Simulation summary

## tetragonal perovskite SrRuO3 (I4/mcm), at 5 GPa
r2SCAN+rVV10 results
remark: doubtful: it includes the strain energy of another functional's geometry
enthalpy relative to the Cmcm structure: -79.30 meV/atom